With rev-vdW-DF2, we obtain for Ru at one Ti site 2.2 Å deep in the TiN(100) slab (remark: this method missed its lab check on pure metals) a substitution energy (Ru taken from solid Ru, Ti returned to solid Ti) of 4.81 eV and a segregation energy (from the like site 4.2 Å deep, negative if this site is favored) of -0.49 eV. With RPBE on rescaled rev-vdW-DF2 geometries, we obtain for Nb substituting for one Ru atom at a depth of 4.6 Å in Ru(10-10) (remark: the same calculation in rev-vdW-DF2 missed its lab check on pure metals) a substitution energy (Nb taken from solid Nb, Ru returned to solid Ru) of -0.59 eV. Calculations on a single Sc-for-Si substitution 2.8 Å deep in the Si/Ti-terminated C54-TiSi$_{2}$(131) slab (axis convention a < b < c) with RPBE on rescaled rev-vdW-DF2 geometries (remark: the same calculation in rev-vdW-DF2 missed its lab check on pure metals) yield a substitution energy (Sc taken from solid Sc, Si returned to solid Si) of 0.97 eV and a segregation energy (from the like site 4.6 Å deep, negative if this site is favored) of -0.12 eV. With rev-vdW-DF2, we obtain for substitutional Rh at the Zr site 4.3 Å below the Si-terminated ZrSi$_{2}$(021) surface (axes c < a < b) (remark: this method missed its lab check on pure metals) a substitution energy (Rh taken from solid Rh, Zr returned to solid Zr) of 2.61 eV and a segregation energy (from the like site 4.6 Å deep, negative if this site is favored) of 0.15 eV. Calculations on substitutional Ru at the Ti site 3.1 Å below the Si/Ti-terminated TiSi(210) surface (axes b < c < a) with rev-vdW-DF2 (remark: this method missed its lab check on pure metals) yield a substitution energy (Ru taken from solid Ru, Ti returned to solid Ti) of 1.31 eV and a segregation energy (from the like site 5.1 Å deep, negative if this site is favored) of -0.06 eV.